Computed values

According to PET-OMAD-S (machine-learned potential), the (111) surface plane of NiAg₃ in Pm3̄m (film thickness 11.3 Å) has a γ_surf of 1.2 J m-2.

At the MACE-MPA-0 (machine-learned potential) level, the (001) surface plane of CoAs in Pnma (film thickness 11.7 Å) shows a γ_surf of 1.1 J m-2.

At the PET-OMAD-S (machine-learned potential) level, the (101̄0) surface plane of AlN (film thickness 10.9 Å) shows a γ_surf of 2.3 J m-2.

At the SevenNet-l3i5 (machine-learned potential) level, the (112̄0) surface plane of NiCuAl₃ in P3m1 (film thickness 6.1 Å) shows a γ_surf of 1.3 J m-2.

According to MACE-MPA-0 (machine-learned potential), the (110) surface plane of MnFeNi in Pmmm (film thickness 4.0 Å) has a γ_surf of 1.8 J m-2.

At the DFT-PBE level, the (101̄0) surface plane of TiReSi in P6̄2m (film thickness 19.5 Å) (remark: doubtful: it includes the strain energy of another functional's geometry) shows a γ_surf of 2.9 J m-2.

At the DFT-PBE level, the (110) surface plane of cubic Li₃Sb (film thickness 4.6 Å) shows a γ_surf of 0.5 J m-2.

At the DFT-PBEsol level, the (0001) surface plane of Ru (film thickness 17.0 Å) shows a γ_surf of 3.0 J m-2.

At the DFT-PBEsol level, the (0001) surface plane of D019 Fe₃Ga in P6₃/mmc (film thickness 4.1 Å) shows a γ_surf of 2.1 J m-2.

At the MACE-MPA-0 (machine-learned potential) level, the (110) surface plane of CaF2-type NiSi₂ (film thickness 9.6 Å) shows a γ_surf of 1.2 J m-2.

At the DFT-PBE level, the (010) surface of Cd5S3Se2 in Cm (8.5 Å film) shows a γ_surf of 0.3 J m-2.

At the DFT-PBEsol level, the (101̄0) surface plane of hexagonal CsCdBr₃ (film thickness 13.2 Å) shows a γ_surf of 0.1 J m-2.

At the WC level, the (100) surface plane of TiCrO₄ in Pmn2₁ (film thickness 8.7 Å) (remark: doubtful: it includes the strain energy of another functional's geometry) shows a γ_surf of 1.2 J m-2.

According to MACE-MPA-0 (machine-learned potential), the (100) surface plane of TiNiAl₂ in I4/mmm (film thickness 6.5 Å) has a γ_surf of 1.4 J m-2.

According to SevenNet-l3i5 (machine-learned potential), the (100) surface of Ga2AlAs2Sb in Pmn21 (8.2 Å film) has a γ_surf of 0.5 J m-2.

According to DFT-PBE, the (112̄0) surface plane of In₂GaSbAs₂ in P3m1 (film thickness 4.4 Å) has a γ_surf of 0.4 J m-2.

According to DFT-PBEsol, the (100) surface plane of Fe₂Ni₃ in C2/m (film thickness 7.2 Å) has a γ_surf of 2.7 J m-2.

At the DFT-PBE level, the (112̄0) surface plane of Mg₃P₂ in P3̄m1 (film thickness 10.3 Å) (remark: doubtful: it includes the strain energy of another functional's geometry) shows a γ_surf of 0.9 J m-2.

According to PET-OMat-S (machine-learned potential), the (11-20) surface of Ir2GaPb in P-6m2 (5.9 Å film) has a γ_surf of 1.1 J m-2.

According to revPBE+D3(BJ), the (101̄0) surface plane of hcp La in P6₃/mmc (film thickness 15.9 Å) (remark: doubtful: it includes the strain energy of another functional's geometry) has a γ_surf of 1.1 J m-2.

At the DFT (LDA) level, the (112̄0) surface plane of ordered InP₀.₅As₀.₅ in P3m1 (film thickness 8.4 Å) shows a γ_surf of 0.6 J m-2.

At the DFT-PBE level, the (110) surface of SnO2 in I-42d (10.3 Å film) shows a γ_surf of 0.4 J m-2.

According to DFT-PBE, the (110) surface of rock-salt PbSe in Fm-3m (10.9 Å film) has a γ_surf of 0.4 J m-2.

According to DFT-r2SCAN, the (110) surface plane of AlTaO₄ in I4₁md (film thickness 9.2 Å) has a γ_surf of 1.3 J m-2.